1. zinc-blende GaAs [F-43m], Pd on Ga's site, charge -1, spin 1, about C3v symmetry, nucleus: As with 3 Ga at 2.42 to 2.45 Å and 1 Pd at 2.44 Å, 2.44 Å from the atom with the most spin, mean of 3 alike: r2SCAN on HSE06 geometries (remark: the ground state is unsure; sensitive to the k-mesh; the isotropic part lacks core polarization; in a test radical the isotropic part was over 25% off the all-electron value) isotropic ⁷⁵As hyperfine coupling a 141 MHz, axial ⁷⁵As hyperfine coupling b (A∥ = a + 2b) 32.0 MHz